Calculated properties

When the Cd-Zn pair (Cd_Ga–Zn_Ga) in GaP (charge -1, spin 1/2, about Cs symmetry, nucleus: Zn with 4 P at 2.34 to 2.39 Å, part of the defect, 2.36 Å from the atom with the most spin) is calculated with DD-PBE0 on HSE06 geometries (remark: the isotropic part lacks core polarization), the isotropic part of the zinc-67 hyperfine coupling is -12.0 MHz and the ⁶⁷Zn dipolar hyperfine coupling T (A∥ = a_iso + 2T) is 2.80 MHz.
We ran r²SCAN on HSE06 geometries on the Cu-vacancy pair (Cu_Zn–V_O) in OZn (charge 0, spin 1/2, about Cs symmetry, nucleus: Zn with 4 O at 1.96 to 2.00 Å, 3.19 Å from the atom with the most spin) (remark: this charge is never the stable one; the isotropic part lacks core polarization) and found that its isotropic part of the zinc-67 hyperfine coupling is -3.85 MHz and its ⁶⁷Zn dipolar hyperfine coupling T (A∥ = a_iso + 2T) is -0.53 MHz.
We ran r²SCAN on HSE06 geometries on the Zn-Zn pair (Zn_Al–Zn_Al) in sapphire (Al2O3) (charge +1, spin 3/2, about C1 symmetry, nucleus: Zn with 6 O at 1.92 to 2.14 Å, part of the defect, 2.05 Å from the atom with the most spin) (remark: the ground state is unsure; the isotropic part lacks core polarization) and found that its isotropic part of the zinc-67 hyperfine coupling is -27.3 MHz and its ⁶⁷Zn dipolar hyperfine coupling T (A∥ = a_iso + 2T) is 2.30 MHz.
We ran DD-PBE0 on HSE06 geometries on the Zn-vacancy pair (Zn_Ga–V_O) in GaInO4Zn (space group P2/m, monoclinic) (Ga and Zn ordered in rows, charge 0, spin 1/2, on the O site with 2 Ga and 2 Zn at a mean 1.99 Å, about Cs symmetry, nucleus: Zn with 4 O at 1.97 to 2.12 Å, part of the defect, 3.35 Å from the atom with the most spin) (remark: this charge is never the stable one; the isotropic part lacks core polarization) and found that its isotropic part of the zinc-67 hyperfine coupling is 58.3 MHz and its ⁶⁷Zn dipolar hyperfine coupling T (A∥ = a_iso + 2T) is 3.73 MHz.